{"formula": "H-elimination step cyclo[C(CC)CHCHCHCHCH]* → cyclo[C(CC)CCHCHCHCH]* + H* on an Ru(10-15) slab", "xc": "rev-vdW-DF2", "breaking C-H bond distance at the TS [Å]": 1.52, "absolute value of the transition-state imaginary frequency, frozen slab [cm-1]": 813, "Bader charge on the adsorbate in the transition state (net) [e]": -1.24, "change in forward activation energy on including zero-point energy [eV]": -0.14}